{"compound": "B1 niobium monocarbide", "system": "Cu_Nb center, 1-in-16 replacement", "method": "DFT (PBEsol)", "N(E) within ~0.4 eV of E_F [states/eV per atom]": 0.409}
{"compound": "CoAg", "space_group": "P-3m1, #164", "method": "DFT (PBEsol)", "formation energy [eV/atom]": 0.3}
{"compound": "ordered Sn0.25Si0.75", "space_group": "P3m1, #156", "system": "As_Si center (site 3 of 9), 1-in-27 replacement", "method": "DFT (PBEsol)", "N(E) within ~0.4 eV of E_F [states/eV per atom]": 0.192}
{"compound": "La2Ni4AsPN2", "space_group": "Amm2, #38", "method": "MS1", "calculated band gap E_g [eV]": 0.0}
{"compound": "Rh2Pd3", "system": "(0001)-oriented film, ~11 Å slab cut parallel to the {111} planes of the cubic parent structure", "method": "DFT (LDA)", "calculated band gap E_g [eV]": 0.0}
{"compound": "MgNiP", "space_group": "P4/nmm, #129", "method": "DFT (LDA)", "N(E) within ~0.2 eV of E_F [states/eV per atom]": 0.513}
{"compound": "(110) Nb8Ir surface", "space_group": "I4/mmm, #139", "system": "13.7 Å thick film", "method": "hybrid DFT (HSE06)", "calculated band gap E_g [eV]": 0.0}
{"compound": "TiNb2Ru3", "space_group": "P4/mmm, #123", "method": "HISS", "calculated band gap E_g [eV]": 0.0}
{"compound": "ordered YbNi2As0.5P1.5", "space_group": "Amm2, #38", "method": "DFT (LDA)", "N(E) within ~0.4 eV of E_F [states/eV per atom]": 0.523}
{"compound": "LaMo2Si2C", "space_group": "P4/mmm", "method": "WC", "N(E) within ~0.4 eV of E_F [states/eV per atom]": 0.534}
{"compound": "NbPd2", "system": "(110) film, about 9 Å thick, with Hf for the outermost Nb", "method": "vdW-DF3-opt1", "N(E) within ~0.2 eV of E_F [states/eV per atom]": 0.614}
{"compound": "CePdSb2", "space_group": "P4/nmm, #129", "system": "Pd_Sb⁰ center (8-fold site), 32-atom supercell, elemental reference states", "method": "DFT (r2SCAN)", "E_f [eV]": 0.4}
{"compound": "K2Ag2GeS4", "space_group": "Fddd", "system": "(001) surface, 20.7 Å film", "method": "HSE12s", "E_vac − E_CBM [eV]": 2.5}
{"compound": "α′-Ag3In", "system": "Al_Ag center, 1-in-24 replacement", "method": "DFT (r2SCAN)", "N(E) within ~0.4 eV of E_F [states/eV per atom]": 0.282}
{"compound": "YNiGeSi", "space_group": "Cmcm", "system": "(001) surface, 6.0 Å film", "method": "DFT (r2SCAN)", "mean nearest-neighbour distance [Å]": 2.498, "height difference between the highest and lowest nuclei in the film [Å]": 4.321, "minimum nearest-neighbour distance [Å]": 2.251}
{"compound": "TaNb2Ge2", "space_group": "P4/mbm, #127", "method": "DFT (r2SCAN)", "unit cell dimension a [Å]": 6.835, "c-axis length [Å]": 3.555, "ρ_calc [g/cc]": 10.24, "mean nearest-neighbour distance [Å]": 2.608, "average nearest-neighbor distance around Nb (CN = 6) [Å]": 2.694}
{"compound": "Si4CGe3", "space_group": "C2, #5", "system": "Cu_i⁰ center, 64-atom supercell, elemental reference states", "method": "DFT (PBEsol)", "remark": "doubtful", "E_f [eV]": 1.3}
{"compound": "Al3Ga3PAs2Sb3", "space_group": "Cm, #8", "method": "DFT (PBEsol)", "formation energy [eV/atom]": -0.2}
{"compound": "GaAl3P3Sb", "space_group": "P3m1", "method": "mTASK", "calculated largest energy gap near the Fermi level [eV]": 0.817, "calculated HOMO-LUMO gap [eV]": 0.817}
{"compound": "CaCuIn2", "space_group": "Cmcm, #63", "system": "Sr_Ca center, 1-in-8 replacement", "method": "hybrid DFT (HSE06)", "N(E) within ~0.4 eV of E_F [states/eV per atom]": 0.272}
{"compound": "(101) V8Ru surface", "space_group": "I4/mmm, #139", "system": "8.4 Å thick film", "method": "BLYP", "electron work function [eV]": 3.0}
{"compound": "BeCd3SeTe3", "space_group": "Cm, #8", "method": "HISS", "hole effective mass (harmonic mean over directions) [mₑ]": 0.344, "G_VRH [GPa]": 19.20, "E_VRH [GPa]": 50.82, "highest Γ-point phonon frequency of the simulation cell [cm⁻¹]": 429.8, "Voigt-Reuss-Hill Poisson ratio ν_VRH": 0.324, "longitudinal wave velocity of the polycrystalline aggregate [km/s]": 3.614}
{"compound": "(100) YPd3Au4 surface", "space_group": "Immm, #71", "system": "4.0 Å thick film", "method": "DFT (r2SCAN)", "N(E) within ~0.2 eV of E_F [states/eV per atom]": 0.392}
{"compound": "Nb2Fe3Co", "space_group": "R-3m, #166", "method": "DFT (r2SCAN)", "unit cell dimension a [Å]": 4.891, "c-axis length [Å]": 11.84}